Calculated properties

We ran r2SCAN+U on Sr2CoZrO6 in Fm-3m and found that its average cobalt spin moment with its induced spin polarisation included is 1 μB.
When RaGd2F8 in C2/m is calculated with r2SCAN meta-GGA, the average gadolinium spin moment with its induced spin polarisation included is 7 μB.
We ran r2SCAN+U on La2ZnVO6 in P21/c and found that its average vanadium spin moment with its induced spin polarisation included is 1 μB.
When CoSb2O6 in P-31m is calculated with r2SCAN+U, the average cobalt spin moment with its induced spin polarisation included is 3 μB.
When Li4FeCrO6 in P1 is calculated with r2SCAN+U, the average iron spin moment with its induced spin polarisation included is 4 μB and the average chromium spin moment with its induced spin polarisation included is 2 μB.
When Na2FeO3 in P-1 is calculated with r2SCAN meta-GGA, the average iron spin moment with its induced spin polarisation included is 3.83 μB.
We ran r2SCAN+U+rVV10 on K2MnBr5 in I4mm and found that its average manganese spin moment with its induced spin polarisation included is 4 μB.
We ran r2SCAN+U on AgMnCl3 in R-3 and found that its average manganese spin moment with its induced spin polarisation included is 5 μB.
When TlTi2Br6 in C2/m is calculated with r2SCAN+U+rVV10, the average titanium spin moment with its induced spin polarisation included is 1.5 μB.
We ran r2SCAN meta-GGA on Ni6Pd2N in Fm-3m and found that its average nickel spin moment with its induced spin polarisation included is 0.61 μB and its average palladium spin moment with its induced spin polarisation included is 0.29 μB.
When NaFe(SeO4)2 in C2/m is calculated with r2SCAN+U, the average iron spin moment with its induced spin polarisation included is 5 μB.
When scheelite-type EuMoO4 is calculated with r2SCAN+U, the average europium spin moment with its induced spin polarisation included is 6.99 μB.
When Cu(SCN)2 in P-1 is calculated with r2SCAN+rVV10, the average copper spin moment with its induced spin polarisation included is 1 μB.
We ran r2SCAN+U on CaAgFeF6 in P42nm and found that its average iron spin moment with its induced spin polarisation included is 5 μB.
When fresnoite-type Ba2VSi2O8 is calculated with r2SCAN+U, the average vanadium spin moment with its induced spin polarisation included is 1 μB.
We ran r2SCAN meta-GGA on Ag2MnSiS4 in I-42m and found that its average manganese spin moment with its induced spin polarisation included is 5 μB.